Q: What does HSE06 give for CuHg2AlTe4 [Pmn21]?
A: The calculated smallest direct gap is 0.96 eV and the calculated E$_{gap}$ with SO coupling is 0.72 eV.